Formula & System & Theory & Remark & ε$_F$ − ε$_c$ for the undoped host with a jellium background at matched electron concentration [eV] \\
\hline
substitutionally Sb-doped Zn$_2$SnO$_4$ (P$_{4122}$) (12.5% of Sn sites, 1.5×10²¹ cm⁻³) & periodic neutral impurities, r2SCAN lattice of the undoped host, spin-orbit coupling neglected & LAK on r²SCAN geometries & not checked against measurements & 1.366 \\